Simulation summary

Within DFT-PBEsol, orthorhombic Hf₂ZrVN₄ (space group Pmmm, No. 47) (on the lattice of Hf2ZrTiN4) is found to have a bulk elastic modulus of 254 GPa.
NbSnPt2S8 (space group P2/m) was studied in r2SCAN+rVV10, where its V/N equals 20.3 Å³/atom.
tetragonal MnCuGa₂ (space group P4/mmm, No. 123) was studied in MACE-MPA-0 (machine-learned potential), where its bulk elastic modulus equals 108 GPa.
Within DFT-PBEsol, monoclinic FeS₂I (space group C2/m, No. 12) (+3% biaxial strain in the (001) plane) is found to have a magnetic moment of 0.00 μB/atom.